Computed values

Formula & Case & Theory & Remark & ¹¹⁵In quadrupole coupling C_Q (eQV_zz/h) [MHz] & Asymmetry parameter of the nuclear quadrupole interaction \\
\hline
amorphous InGaZnO4 (cooled at 270 K/ps) & In atom (bonded to 5 O; 3.53 Å from the defect) at an O vacancy (charge 0; the missing O was bonded to 2 In and 2 Zn; nearest metals In at 1.4 Å, Zn at 2.0 Å, Zn at 2.0 Å, Zn at 3.3 Å and Ga at 3.3 Å) & r2SCAN & such values missed their lab check, which had only other elements; a learned potential made the glass; the structure isn't a minimum in HSE06; includes a lasting rearrangement of the glass & -176 & 0.84 \\
amorphous In-Ga-Zn-O (In:Ga:Zn = 2:1:1) & In atom (with a share of the trapped electrons; neighbours O at 2.07, 2.17 and 2.18 Å; nearest metal In at 2.97 Å; 4.15 Å from the defect) at interstitial H (charge -1; as a hydroxyl; nearest metals Zn at 2.4 Å, Zn at 2.5 Å, In at 2.6 Å, In at 2.8 Å and In at 3.0 Å) & HSE06 on r2SCAN geometries & such values missed their lab check, which had only other elements; a learned potential made the glass; metals trap two of the electrons, and in HSE06 such forms are almost never as stable as charge +1 & 313 & 0.85 \\